DFT results

* zinc-blende CSi, hydrogen on the carbon site, charge state +3: HSE06 (remark: from a small supercell, whose images affect the defect strongly) d_NN(H–Si) 1.82 Å, distance from H to each of its 2nd to 4th closest Si neighbours 2.25 Å
* diamond cubic Si (Fd-3m), interstitial H, charge -1: r²SCAN distance from H to each of its 8th through 10th closest Si neighbors 2.91 Å, bond-stretching force constant k between H and its 8th through 10th closest Si atoms 0.1 eV/Å²
* β-N₄Si₃, hydrogen interstitial, charge state +1: PBEsol distance from H to each of its 4th through 6th closest Si neighbors 2.43 Å, bond-stretching force constant k between H and its 4th through 6th closest Si atoms 2.3 eV/Å², distance from H to each of its 3rd to 5th closest N neighbors 2.47 Å, H–N stretching force constant for the 3rd to 5th nearest N atoms -0.2 eV/Å²